Simulation summary

## rhombohedral BiBS3 (space group R-3)
r²SCAN+rVV10 results
crystal density: 4.73 g/cm^3
energy relative to the most stable decomposition products: 101 meV per atom
energy of cohesion: 3.98 eV/atom

## Ta2NbCo3Si3 (space group Imm2)
r2SCAN results
crystal density: 9.05 g/cm^3
energy relative to the most stable decomposition products: 63 meV per atom
energy of cohesion: 6.23 eV/atom

## Hg3ZnTe4 (space group P-43m)
r²SCAN+rVV10 results
crystal density: 7.42 g/cm^3
energy relative to the most stable decomposition products: 7 meV per atom
energy of cohesion: 1.99 eV/atom

## monoclinic Hg3Cd4O6(OH)Cl (space group C2/m)
r²SCAN+rVV10 results
crystal density: 8.20 g/cm^3
energy relative to the most stable decomposition products: 26 meV per atom
energy of cohesion: 2.92 eV/atom